Simulation summary

r²SCAN gives F-43m 3C-SiC with B impurities filling 6.25% of the Si sites (N_B = 3.0×10²¹ cm⁻³) (neutral dopants arranged periodically, fixed undoped r2SCAN cell, without spin-orbit interaction) (remark: not checked against measurements) a ΔEV on doping (host-core aligned) of 0.250 eV, a retained spectral weight at the valence band maximum (VBM) of 97 %, an atom-projected weight of B at the valence band edge EV of 2.3 %, a host-core-aligned shift of the conduction band minimum (CBM) with doping of 0.248 eV, a Bloch character retained by the conduction band edge of 99 % and a B share of the CB edge of 0.9 %.
HSE06 on r²SCAN geometries gives Sn-substituted ZnO (P63mc, Zn-site dopant fraction 2.78%, dopant concentration 1.2×10²¹ cm⁻³) (neutral dopants arranged periodically, fixed undoped r2SCAN cell, without spin-orbit interaction) (remark: not checked against measurements) a ΔEV on doping (host-core aligned) of -0.020 eV, a retained spectral weight at the valence band maximum (VBM) of 95 % and an atom-projected weight of Sn at the valence band edge EV of 0.1 %.
LAK on r²SCAN+rVV10 geometries gives 2H-WSe2 (P63/mmc) substitutionally doped with tantalum to 6.7×10²⁰ cm⁻³ (4.17% of the tungsten sites) (layered bulk, neutral dopants in a periodic supercell, undoped r2SCAN+rVV10 lattice parameters, without SOC) (remark: not checked against measurements) a ΔEV on doping (host-core aligned) of 0.077 eV, a retained spectral weight at the valence band maximum (VBM) of 96 %, an atom-projected weight of Ta at the valence band edge EV of 3.5 %, a host-core-aligned shift of the conduction band minimum (CBM) with doping of 0.036 eV, a Bloch character retained by the conduction band edge of 98 % and a Ta share of the CB edge of 0.5 %.
LAK on r²SCAN geometries predicts that 4H-SiC (P63mc) with a substitutional Ge concentration of 1.0×10²¹/cm³ (2.08% of Si lattice sites) (dopants: neutral and periodic, site: hexagonal, neighbors: 4 C, lattice: undoped r2SCAN, site symmetry: 3m, SOC: off) (remark: not checked against measurements; another form is close in energy, and other methods may prefer it) has a ΔEV on doping (host-core aligned) of 0.006 eV, a retained spectral weight at the valence band maximum (VBM) of 99 %, an atom-projected weight of Ge at the valence band edge EV of 0.8 %, a host-core-aligned shift of the conduction band minimum (CBM) with doping of 0.017 eV, a Bloch character retained by the conduction band edge of 99 % and a Ge share of the CB edge of 1.2 %.
HSE06 on r²SCAN geometries gives F-43m 3C-SiC with Te impurities filling 6.25% of the C sites (N_Te = 3.0×10²¹ cm⁻³) (neutral dopants arranged periodically, fixed undoped r2SCAN cell, without spin-orbit interaction) (remark: not checked against measurements) a ΔEV on doping (host-core aligned) of 0.191 eV, a retained spectral weight at the valence band maximum (VBM) of 76 %, an atom-projected weight of Te at the valence band edge EV of 22 %, a host-core-aligned shift of the conduction band minimum (CBM) with doping of -0.505 eV, a Bloch character retained by the conduction band edge of 97 % and a Te share of the CB edge of 7.4 %.
TASK on r²SCAN geometries gives In2O3:Y (Ia-3, [Y] = 9.5×10²⁰ cm⁻³, 3.12% of In sites) (ordered array of neutral impurities, 6 nearest-neighbor O, pure host's r2SCAN lattice, local symmetry 2, spin-orbit coupling neglected) (remark: not checked against measurements; another form is close in energy, and other methods may prefer it) a ΔEV on doping (host-core aligned) of -0.016 eV, a retained spectral weight at the valence band maximum (VBM) of 97 %, an atom-projected weight of Y at the valence band edge EV of 0.1 %, a host-core-aligned shift of the conduction band minimum (CBM) with doping of 0.097 eV, a Bloch character retained by the conduction band edge of 96 % and an Y share of the CB edge of 0.6 %.
r²SCAN gives F-43m 3C-SiC with P impurities filling 3.7% of the Si sites (N_P = 1.8×10²¹ cm⁻³) (neutral dopants arranged periodically, fixed undoped r2SCAN cell, without spin-orbit interaction) (remark: not checked against measurements) a ΔEV on doping (host-core aligned) of -0.057 eV, a retained spectral weight at the valence band maximum (VBM) of 98 %, an atom-projected weight of P at the valence band edge EV of 0.7 %, a host-core-aligned shift of the conduction band minimum (CBM) with doping of -0.082 eV, a Bloch character retained by the conduction band edge of 99 % and a P share of the CB edge of 5.7 %.
r²SCAN predicts that Si3Ge (P-4m2) with N on 6.25% of the Ge sites (7.5×10²⁰ cm⁻³) (ordered alloy, periodic array of neutral dopants, at the undoped r2SCAN lattice, site symmetry m, no spin-orbit coupling) (remark: not checked against measurements; another form is close in energy, and other methods may prefer it) has a ΔEV on doping (host-core aligned) of -0.062 eV, a retained spectral weight at the valence band maximum (VBM) of 85 %, an atom-projected weight of N at the valence band edge EV of 2.2 %, a difference in valence band edge energy between spin channels (minority minus majority) of -0.020 eV, a host-core-aligned shift of the conduction band minimum (CBM) with doping of -0.006 eV and a Bloch character retained by the conduction band edge of 69 %.